First-principles data

Compound; System; Method; Remark; ⟨τph-def⁻¹⟩ at 1.5 THz (IFC perturbation only) [ns⁻¹]; ⟨τph-def⁻¹⟩ at 2 THz (IFC perturbation only) [ns⁻¹]; ⟨τph-def⁻¹⟩ at 3 THz (IFC perturbation only) [ns⁻¹]; ⟨τph-def⁻¹⟩ at 4 THz (IFC perturbation only) [ns⁻¹]
ZnO; Y-for-Zn substitution, defect charge +1, concentration 1e20 cm⁻³, carrier-phonon scattering not included; PBEsol (partly with r2SCAN force constants) + T-matrix and Boltzmann transport; "the same calculation in r2SCAN missed its lab check on dopants that give free carriers; the defect's scattering is probably a little low"; 37; 49; 33; 16